DFT results

Compound, Case, Functional, Remark, Result
interstitial-type H defect near the boundary of non-crystalline Al₂O₃ on non-crystalline In₃GaZn₂O₈, "depth of 3.2 Å in amorphous Al₂O₃ from interface 1, 1 O neighbor(s) in charge state +1, 3 Al neighbor(s) in charge state -1", HSE06, one site in one model; this method missed its lab check, effective correlation energy U_eff at charge state 0 -3.17 eV
silicon, "(S_Si + Sn_Si) complex, total magnetization (μB): 1 for q = +1, 0 for q = 0", HISS, "from an extrapolated curve; such barriers missed their lab check, and real ones can be far lower", "classical thermal barrier for electron capture from the 1D configuration-coordinate model, starting charge state +1 0.68 eV"